Simulation summary

According to r2SCAN on r2SCAN+rVV10 geometries, an F atom (in C4F6, which has no bond to the surface; bonded to C; F-C 1.30 Å; one of 2 alike) of reacted octafluorocyclobutane (split into C4F6 (with no bond to the surface) and 2 × F (on Si)) on pristine NiSi(010) in the Pnma setting with b as the smallest lattice parameter (coverage 0.89 per nm²) (remark: the thin slab distorts; the surface is metastable, as it has a lower form; other products may be lower) has a net Bader charge of the fluorine atom in the ground state of -0.66 e. According to ωB97M-V//ωB97X-D3(BJ), the reaction TaI₅(g) + SiH₂Cl₂(g) → Ta(SiHCl₂)I₄(g) + HI(g) has a ratio of the Eckart tunneling-corrected to the uncorrected rate constant for the highest TS at 100 °C of 1, a ratio of the Eckart tunneling-corrected to the uncorrected rate constant for the highest TS at 200 °C of 1, a ratio of the Eckart tunneling-corrected to the uncorrected rate constant for the highest TS at 300 °C of 1 and a ratio of the Eckart tunneling-corrected to the uncorrected rate constant for the highest TS at 400 °C of 1. At the hybrid DFT (HSE06) level, interstitial O in InGaZnO4 (P2/m) (with its cations ordered, net spin 1 μB at charge -1 and 0 μB at charge -2) (remark: one charge is never the lowest (negative U); such energies were too low in their lab check) shows a vertical photoionization energy for electron emission from charge state -2 of 2.01 eV and a vertical optical emission energy, defect to valence band, charge -2 before capture of 1.01 eV. At the rev-vdW-DF2//r2SCAN+rVV10 level, the reaction RuO3(OH)* + H2 → (RuO3(OH)·H2)* (with its H-H bond parted) on Cu2O(100) with 5.6 bridging OH per nm² (a model of copper's native oxide), carrying the product of O-H* + RuO4 → O-RuO3(OH)* (1.43 nm² cell) (remark: not checked against measurements; the precursor's own reaction is doubtful) shows an activation energy from the adsorbed state of 0.44 eV, a transition-state energy relative to the separated reactants of 0.35 eV and an energy of the adsorbed products relative to the separated reactants of -2.14 eV. According to hybrid DFT (HSE06), SrIn4 (C2/m) (r2SCAN structure, axes b < c < a) has a Fermi velocity averaged over the Fermi surface of 8.51 ×10⁵ m/s. According to CCSD(T)//PBE0-D3(BJ), the gas-phase reaction Y(NMe2)3 → YH(NMe2)2 + MeN=CH2 (remark: not checked against measurements) has a heat of reaction at 298 K (ΔH, negative if exothermic) of 187.4 kJ mol⁻¹. At the a collision-limit estimate on ωB97M(2)//PBE0-D3(BJ) level, the gas-phase reaction Ni(dmamp)2 → Ni(dmamp) + dmamp (dmamp: 1-dimethylamino-2-methyl-2-propoxo) (remark: not checked against measurements; a ground state's spin is unsure) shows a log10 of an upper bound on the high-pressure rate constant in s⁻¹ at 200 °C of -29.6, a log10 of an upper bound on the high-pressure rate constant in s⁻¹ at 300 °C of -20.4 and a log10 of an upper bound on the high-pressure rate constant in s⁻¹ at 400 °C of -14.0. At the DD-PBE0 on r2SCAN+rVV10 geometries level, (Ga + W)-doped rutile TiO₂ (8-f.u. cell, Ti sites substituted with 2 Ga and 1 W) (lowest arrangement found, stress-free, space group C2) (remark: not checked against measurements) shows a calculated energy band gap of 3.30 eV.